Calculated properties

| Compound | Space group | Case | Method | Remark | Formation energy [eV] |
|---|---|---|---|---|---|
| HfTiGe | I4/mmm, No. 139 | neutral B in an interstitial position, 30-atom cell, from the pure elements | MACE-MPA-0 (machine-learned potential) | - | -0.28 |
| Mg4Sn3 | Immm, No. 71 | neutral vacancy on the Sn sublattice (next to 9 Mg and 3 Sn), 35-atom cell, Mg-rich | TM | doubtful: it includes the strain energy of another functional's geometry | 0.89 |
| Nb2WMoSi8 | Cmm2, No. 35 | neutral vacancy on the Si sublattice (next to 1 Mo, 1 Nb, 5 Si and 3 W), 36-atom cell, from the pure elements | hybrid DFT (HSE06) | doubtful: it includes the strain energy of another functional's geometry | 3.37 |
| Ta4Mn5Al | P4/mmm, No. 123 | neutral vacancy on the Ta sublattice (8-fold site), 40-atom cell, from the pure elements | SOGGA | doubtful: it includes the strain energy of another functional's geometry | 5.42 |
| BaPdTe | P63/mmc, No. 194 | neutral vacancy on the Te sublattice, 24-atom cell, from the pure elements | DFT (r2SCAN) | - | 4.36 |
| Ba2SrPd9 | C2/m, No. 12 | neutral Sr interstitial, 36-atom cell, from the pure elements | PET-MAD-S 1.6 (machine-learned potential) | - | 1.35 |
| TaPt6Al | P4/mmm, No. 123 | neutral Al on the Pt site (next to 8 Pt and 4 Ta), 32-atom cell, from the pure elements | MACE-MPA-0 (machine-learned potential) | - | 0.05 |
| Ti2RuB2 | P4/mbm | neutral Ti vacancy, 30-atom cell, from the pure elements | DFT (LDA) | doubtful: it includes the strain energy of another functional's geometry | 5.88 |
| LiYB4H16 | P-42m | neutral F interstitial, 44-atom cell, from the pure elements | DFT (LDA) | doubtful: it includes the strain energy of another functional's geometry | -1.26 |
| MoO3 | P1, No. 1 | neutral vacancy on the O sublattice (site 3 of 12), 32-atom cell, Mo-rich | DFT (LDA) | doubtful: it includes the strain energy of another functional's geometry | 0.94 |
| SrPdAg4 | F-43m, No. 216 | neutral vacancy on the Sr sublattice, 24-atom cell, from the pure elements | DFT (r2SCAN) | - | 2.98 |
| Y3Sc2GaN6 | Cm | neutral Ga-on-Sc antisite (site 1 of 2), 36-atom cell, from the pure elements | DFT (PBEsol) | - | 4.19 |
| MgPt9Al2 | P4/mmm, No. 123 | neutral vacancy on the Pt sublattice (site 1 of 4), 48-atom cell, from the pure elements | PET-OMat-S (machine-learned potential) | - | 1.65 |
| Ta3Nb2TiC6 | P1, No. 1 | neutral vacancy on the C sublattice (site 3 of 6), 24-atom cell, from the pure elements | DFT (PBEsol) | doubtful: it relaxed to a cell whose proportions differ from the given one's by over 8% | 0.51 |
| WGeSi | I4mm, No. 107 | neutral vacancy on the W sublattice (next to 5 Ge and 5 Si), 36-atom cell, from the pure elements | BLYP | doubtful: it includes the strain energy of another functional's geometry | 1.31 |
| CaSnN2 | I-42d, No. 122 | neutral Sn interstitial, 32-atom cell, from the pure elements | DFT (LDA) | doubtful: it includes the strain energy of another functional's geometry | 4.82 |
| CsBiO2 | C2/c, No. 15 | neutral Cu in an interstitial position, 32-atom cell, from the pure elements | DFT (LDA) | doubtful: it includes the strain energy of another functional's geometry | 1.51 |
| In2NAs | P1, No. 1 | neutral vacancy on the N sublattice (site 2 of 3), 24-atom cell, from the pure elements | DFT (PBEsol) | doubtful: it includes the strain energy of another functional's geometry | 1.12 |
| AgHgPS4 | Pc, No. 7 | neutral vacancy on the P sublattice, 28-atom cell, from the pure elements | AM05 | doubtful: it includes the strain energy of another functional's geometry | 3.15 |
| Rb3CoH6 | Fm-3m, No. 225 | neutral vacancy on the Co sublattice, 40-atom cell, from the pure elements | DFT (PBEsol) | - | 3.64 |
| Hf2Zr2C3 | P-1, No. 2 | neutral vacancy on the Zr sublattice, 28-atom cell, from the pure elements | hybrid DFT (HSE06) | doubtful: it includes the strain energy of another functional's geometry | 6.00 |
| Ti3MoNi2 | P4/mmm | neutral Ti vacancy (next to 4 Mo, 4 Ni and 6 Ti), 24-atom cell, from the pure elements | MS0 | doubtful: it includes the strain energy of another functional's geometry | 3.03 |
| Ca2Pt3AgGe4 | P-4m2 | neutral Ca vacancy, 30-atom cell, from the pure elements | PET-MAD-S 1.6 (machine-learned potential) | - | 3.58 |
| SrCuMnSe3 | Cmcm, No. 63 | neutral Se interstitial, 36-atom cell, from the pure elements | r2SCAN+rVV10 | doubtful: it includes the strain energy of another functional's geometry | 1.22 |
| Pd2Ni | I4/mmm, No. 139 | neutral vacancy on the Ni sublattice, 27-atom cell, Pd-rich | DFT (r2SCAN) | - | 1.09 |
| Ti2RuAl3 | P63/mmc, No. 194 | neutral vacancy on the Ti sublattice, 36-atom cell, from the pure elements | r2SCAN+SOC | - | 2.88 |
| Sb2Se | P-3m1, No. 164 | neutral Sb on the Se site (6-fold site), 36-atom cell, Sb-rich | PET-OMat-S+D3(BJ) (machine-learned potential) | - | 0.46 |
| MgZnSn3O8 | Cm, No. 8 | neutral vacancy on the Sn sublattice (site 1 of 2), 26-atom cell, from the pure elements | r2SCAN+rVV10 | doubtful: it includes the strain energy of another functional's geometry | 10.80 |
| Ta2Mo3 | I4/mmm | neutral Mo vacancy (8-fold site), 25-atom cell, Mo-rich | PET-MAD-S 1.6 (machine-learned potential) | - | 2.96 |
| In4Ga2N5As | P1 | neutral Ga-on-In antisite (site 1 of 4), 24-atom cell, from the pure elements | DFT (r2SCAN) | - | -0.78 |
| CaPdRhGe2 | I-4m2, No. 119 | neutral vacancy on the Pd sublattice, 25-atom cell, from the pure elements | hybrid DFT (HSE06) | doubtful: it includes the strain energy of another functional's geometry | 1.37 |
| Cd4OF6 | P42/nmc | neutral F vacancy (site 1 of 2), 44-atom cell, from the pure elements | r2SCAN+D3(BJ) | - | 4.71 |